DFT results

When CePt4Ge12 (Im-3) is calculated with r2SCAN, the field gradient Vzz (Pt) is 6.63 ×10²¹ V/m² and the field gradient's asymmetry (Pt) is 0.03.

When wurtz-stannite MgCu2SiS4 is calculated with r2SCAN (remark: signs depend on the cell's orientation), the second-harmonic coefficient (d33) is -0.25 pm/V.

We ran r²SCAN + spin-orbit coupling on Bi2Sr5OS (P4/mmm) (remark: The undoped crystal's own electrons and holes change the coefficient by 10 μV/K or more up to 10¹⁸ per cm³ at 900 K, and the second set's often at heavier doping and lower temperature too. Those values hang on the gap, and on giving electrons and holes the same relaxation time. r2SCAN usually makes a gap too narrow. HSE06 gives these bands a gap of 0.90 eV) and found that its undoped carriers of each sign (300 K) is 4.1e+12 per cm³.

When Pbcn FeAl3Si2(001) on Pbcn CaB2O4(101) is calculated with r²SCAN+rVV10 (remark: this method failed a lab check: work of separation), the work of separation is 0.99 J/m².